First-principles data

| Formula | Space group | Theory | Remark | Formation energy per atom [eV/atom] |
|---|---|---|---|---|
| Ca3MgSi6 (calcium magnesium silicide) | Pm | HSE06 hybrid DFT | - | -0.1 |
| Sc3GaO | Pm-3m | HSE06 hybrid DFT | - | -1.6 |
| KNp2Se6 (potassium neptunium selenide) | Immm | r2SCAN-L | doubtful: it includes the strain energy of another functional's geometry | -1.3 |
| UPt2Si2 | P4/nmm | DFT (PBEsol) | - | -0.8 |
| Ga2In2Se3Te3 | Cm | r2SCAN meta-GGA | doubtful: it includes the strain energy of another functional's geometry | -0.5 |
| UIrSi2 (uranium iridium silicide) | Immm | r2SCAN meta-GGA | doubtful | -0.8 |
| intermetallic Ta5WRu6 | Immm | DFT (PBEsol) | - | -0.3 |
| SnTiSe4 (tin titanium selenide) | P-42c | r2SCAN meta-GGA | - | -0.7 |
| HfZr2TiN4 | Fmmm | HSE06 hybrid DFT | doubtful: it includes the strain energy of another functional's geometry | -1.8 |
| SSbTe3Y4 | Cm | HSE06 hybrid DFT | doubtful: it includes the strain energy of another functional's geometry | -1.7 |
| AsBiMnO5 | P-1 | SCAN+rVV10 | doubtful: it includes the strain energy of another functional's geometry | -1.6 |
| MgCuGaTe3 (magnesium copper gallium telluride) | Cm | DFT-LDA | - | -0.4 |
| intermetallic AuCu2Mg | I-4m2 | RPA@r2SCAN | - | -0.2 |
| intermetallic PdAu2InBi | P3m1 | MACE-MPA-0 (machine-learned potential) | - | -0.1 |
| S3SiTl2 | C2/m | DFT (PBEsol) | - | -0.6 |
| Cs2WO3 (cesium tungsten oxide) | P-62c | r2SCAN meta-GGA | - | -2.0 |
| AlIn4NSb4 | R3m | PET-OMat-S (machine-learned potential) | - | 0.2 |
| In2H2FBr3 | P3m1 | r2SCAN+D3(BJ) | - | -0.7 |
| Ag2CaBr4 (silver calcium bromide) | C2/m | DFT-LDA | doubtful: it includes the strain energy of another functional's geometry | -1.2 |
| Cs2Zn3Cd5P2As4 | Fmm2 | DFT (PBEsol) | - | -0.2 |
| ordered VSi0.5Ge0.5 | Pmmm | DFT (PBEsol) | - | -0.3 |
| intermetallic Ag3AuIn8 | I4/m | DFT (PBEsol) | - | -0.1 |
| Rh3Te2 (rhodium telluride) | R32 | DFT-LDA | - | 0.0 |
| Hf2ZrNi4P4 | I-42m | DFT (PBEsol) | - | -0.9 |